Calculated properties

When a neutral Se-site vacancy (VSe) (next to 3 Sb) in AlSbSe3 [P3m1] (35-atom supercell, referenced to the pure elements) is calculated with PBE+D3(BJ), the ΔEf is 1.52 eV.
We ran PET-OMat-S+D3(BJ) (machine-learned potential) on a neutral In vacancy (site 3 of 3) in In3Ga3Al2N8 [Cm] (32-atom cell, from the pure elements) and found that its ΔEf is 5.80 eV.
When neutral interstitial Li (Li_i) in zirconium ditelluride (ZrTe2) [P-3m1] (supercell of 27 atoms, under zirconium-rich conditions) is calculated with DFT-PBEsol (remark: doubtful: it includes the strain energy of another functional's geometry), the ΔEf is -1.26 eV.
When a neutral N interstitial in YGa2N3 [P3m1] (24-atom cell, from the pure elements) is calculated with DFT (r2SCAN), the ΔEf is 2.12 eV.
When a neutral Hf-site vacancy (VHf) in a sheet of hafnium disulphide (HfS2) (supercell of 36 atoms, under hafnium-rich conditions) is calculated with DFT-PBE, the ΔEf is 9.28 eV.
When a neutral O vacancy (next to 2 Ge and 1 Sn) in SnGeO4 [P2/c] (24-atom cell, from the pure elements) is calculated with DFT (LDA) (remark: doubtful: it includes the strain energy of another functional's geometry), the ΔEf is 4.17 eV.
When a neutral Si-site vacancy (VSi) (next to 4 Nb, 3 Sc and 2 Si) in ScNbSi2 (scandium niobium silicide) [Pmc2_1] (32-atom supercell, referenced to the pure elements) is calculated with DFT-PBE, the ΔEf is 2.33 eV.
When a neutral Mg-site vacancy (VMg) in FLaMg2Te3 [P-6m2] (+1.6% biaxial epitaxial strain on (0001) (ordered-phase indexing), 28-atom simulation cell, elemental phases as reference) is calculated with DFT-PBEsol (remark: doubtful), the ΔEf is 3.26 eV.
When a neutral Sr self-interstitial (Sr_i) in SrAl2Si2 (strontium aluminum silicide) [P-3m1] (30-atom supercell, referenced to the pure elements) is calculated with DFT-PBE (remark: doubtful: it includes the strain energy of another functional's geometry), the ΔEf is 2.29 eV.
When a neutral Pt vacancy in PtTe [R-3m] (under -1% of biaxial strain in the (0001) plane, 28-atom cell, Te-rich) is calculated with DFT-PBE, the ΔEf is 0.98 eV.
We ran DFT-PBEsol on a neutral Li interstitial in GeSi3O8 [Cmmm] (24-atom cell, from the pure elements) and found that its ΔEf is 2.69 eV.
We ran DFT (r2SCAN) on a neutral C-on-Si antisite (CSi) (next to 1 C) in CGeSi2 [R3m] (28-atom supercell, referenced to the pure elements) and found that its ΔEf is 0.04 eV.